Computed values

compound & symmetry & functional & result \\
\hline
ordered Hf0.5Zr1.5Ge & Fmm2 & DFT-r2SCAN & principal component of the electric field gradient at the hafnium site -4.21 ×10²¹ V/m²; EFG asymmetry parameter η at the Hf site 0.54; absolute value of the nuclear quadrupole coupling constant of hafnium 343 MHz; frequency of the uppermost Hf NQR line 71.2 MHz; principal component of the electric field gradient at the germanium site 13.4 ×10²¹ V/m²; EFG asymmetry parameter η at the Ge site 0.02 \\
Zr2TaGa2 & P4/mbm & DFT-r2SCAN & principal component of the electric field gradient at the zirconium site 0.94 ×10²¹ V/m²; EFG asymmetry parameter η at the Zr site 0.04; absolute value of the nuclear quadrupole coupling constant of zirconium 4.02 MHz; frequency of the uppermost Zr NQR line 1.20 MHz; principal component of the electric field gradient at the tantalum site 16.2 ×10²¹ V/m²; EFG asymmetry parameter η at the Ta site 0.00 \\